PBEsol gives CsKF2 (P4/mmm) a bulk modulus of 28 GPa. optB88-vdW gives GaBP2 (P-4m2) a bulk modulus of 109 GPa. WC gives cubic In2Zn (Fm-3m, #225) a bulk modulus of 50 GPa. PET-OMAD-S (machine-learned potential) gives cubic BGa3P4 (P-43m, #215) a bulk modulus of 96 GPa.